Calculated properties

RbNa2Au3As2 (R-3m); HSE06 hybrid DFT; calculated min. direct gap 0.65 eV; calculated band gap with SOC 0.36 eV; calculated direct gap Eg,dir with spin-orbit coupling included 0.36 eV
V2CrIr9 (#123); r2SCAN meta-GGA; μ_V 0.27 Bohr magnetons; μ_Cr 2.42 Bohr magnetons
Cu2PdSiS4 (I-42m); r2SCAN meta-GGA; N(EF) 0.44 per eV per atom
Ta2RhS6 (#12); r2SCAN+rVV10; interband ε2 at 3 eV 7.3; interband ε2 at 5 eV 8.4
Au5Zn5Ga2 (P-1); r2SCAN meta-GGA; Au 5d partial density of states at the Fermi level per eV per Au atom 0.070; Zn 3d partial density of states at the Fermi level per eV per Zn atom 0.006; Ga 4s partial density of states at the Fermi level per eV per Ga atom 0.094; Ga 4p partial density of states at the Fermi level per eV per Ga atom 0.44
LaAu10Al2 (#69); r2SCAN meta-GGA; average La Bader charge 1.81 e; average Au Bader charge -0.59 e; average Al Bader charge 2.03 e
ScZr2Cu2 (#127); r2SCAN meta-GGA; cell volume per atom 18.7 Å3/atom
SrGaGe (#44); r2SCAN meta-GGA; ratio of absorption cross-section to particle volume for a small sphere suspended in water at wavelengths of 400 to 700 nm 13 μm²/μm³; ratio of absorption cross-section to particle volume for a small sphere suspended in water at wavelengths of 700 to 1350 nm 11 μm²/μm³
Pd3Ag2Sn (#65); r2SCAN meta-GGA; interband ε2 at 0.5 eV 48; interband ε2 at 0.75 eV 38; interband ε2 at 1 eV 32; interband ε2 at 1.25 eV 24; interband ε2 at 1.5 eV 19; interband ε2 at 2 eV 15
C9H7N7 (Pc); r2SCAN+rVV10; shortest H–N bond length 1.04 angstrom; shortest C–H bond length 1.08 angstrom; N–N nearest-neighbor distance 1.29 angstrom; shortest C–N bond length 1.30 angstrom; C–C nearest-neighbor distance 1.38 angstrom
SrPt2ZnIn (#119); r2SCAN meta-GGA; ΔHf -0.76 eV atom⁻¹
Fe2CoAl4 (#139); r2SCAN meta-GGA; net spin moment 0.31 μB/atom
Na3Cr2TiSe6 (#12); r2SCAN meta-GGA; μ_Cr 2.99 Bohr magnetons; μ_Ti 0.85 Bohr magnetons
Li2CaPuS4 (#119); r2SCAN meta-GGA; splitting between the top valence band and the next same-spin band 0.00 eV
Ba2Ag3GaSn4 (#115); r2SCAN meta-GGA; ΔHf -0.44 eV atom⁻¹
Hf3Zr2Ge3 (#193); r2SCAN meta-GGA; DOS at the Fermi level (SOC included) 0.42 per eV per atom